Calculated properties

crystal, symmetry, functional, shear modulus G [GPa], modulus of elasticity [GPa], ν, theoretical density [g/cm³], modulus of hydrostatic compression [GPa], AU
LiAcNH, P4/nmm, r²SCAN, 45.4, 112, 0.23, 7.17, 68.7, 0.52